First-principles data

AuTe2I (Pmma, no. 51) was studied in r²SCAN+D3, where its enthalpy of formation equals -0.12 eV atom⁻¹.

Within r²SCAN+rVV10, Mn3PtN (P4/nmm, no. 129) is found to have a total magnetic moment per atom of 0.00 μ_B/atom.

Within r²SCAN+rVV10, iridium diphosphide (IrP2) (P2_1/c, no. 14) is found to have a total magnetic moment per atom of 0.00 μ_B/atom.

K3FeO3 (C2/m, no. 12) was studied in r²SCAN+rVV10, where its total magnetic moment per atom equals 0.00 μ_B/atom.

TaNiGa (F-43m, no. 216) was studied in DFT-PBE, where its ρ equals 10.82 g/cm3 and its E_coh equals 5.51 eV atom⁻¹.

Within r²SCAN+rVV10, TlLuZr3S8 (P-3m1, no. 164) is found to have an enthalpy of formation of -1.73 eV atom⁻¹.

CaFe11O16 (P-4m2, no. 115) was studied in DFT-HSE06, where its theoretical band gap equals 1.19 eV.

Within r²SCAN+rVV10, tin tetrafluoride (SnF4) (I4/mmm, no. 139) is found to have an enthalpy of formation of -2.67 eV atom⁻¹. In the lab, it shows a formation enthalpy of -1188 kJ/mol, or -2.463 eV/atom (298.15 K).

Within DFT-r2SCAN, Ti2VB6 (R-3m, no. 166) is found to have a bulk modulus B of 271 GPa.

NiRuSe4 (P21/c) was studied in DFT-r2SCAN, where its enthalpy of formation equals -0.42 eV atom⁻¹.

LiNiAl (Fdd2, no. 43) was studied in DFT-r2SCAN, where its total magnetic moment per atom equals 0.00 μ_B/atom.

Within DFT-r2SCAN, ScAsO3 (R3m) is found to have a V/N of 14.5 A^3/atom.

Within DFT-PBE, V5Ga4 (P63/mcm) is found to have a bulk modulus B of 153 GPa.

Within r²SCAN+U, MnNbSbO6 (P312, no. 149) is found to have a V/N of 12.2 A^3/atom.

Within DFT-HSE06, Pa2Mo2O11 (R-3m) is found to have a theoretical band gap of 4.64 eV.

Te7SCl2 (Cm, no. 8) was studied in r²SCAN+D4, where its ρ equals 4.54 g/cm3 and its energy above the convex hull of competing phases equals 74 meV atom⁻¹.

Sr4As2O (I4/mmm, no. 139) was studied in DFT-HSE06, where its theoretical direct band gap equals 1.91 eV.

CsCuSe4 (P2_12_12_1, no. 19) was studied in DFT-r2SCAN, where its ρ equals 4.69 g/cm3, its energy above the convex hull of competing phases equals -6 meV atom⁻¹ and its E_coh equals 2.96 eV atom⁻¹.

Within GW (G₀W₀@r²SCAN), Sr2Lu2S5 (Amm2, no. 38) (start: r²SCAN) is found to have a theoretical band gap of 2.17 eV.

Li7Co3O10 (C2/m, no. 12) was studied in r²SCAN+U, where its enthalpy of formation equals -1.62 eV atom⁻¹.

Within DFT-r2SCAN, Fe4As3P2S3 (P1, no. 1) is found to have a ρ of 5.97 g/cm3, an energy above the convex hull of competing phases of 58 meV atom⁻¹ and an E_coh of 3.90 eV atom⁻¹.

Y2SiIBr (P3m1, no. 156) was studied in DFT-r2SCAN, where its total magnetic moment per atom equals 0.00 μ_B/atom.

Within DFT-r2SCAN, CsMoO2F3 (Imma, no. 74) is found to have a bulk modulus B of 23 GPa.

Within DFT-PBE, Y2CoAlO6 (P2_1/m, no. 11) is found to have an enthalpy of formation of -2.78 eV atom⁻¹.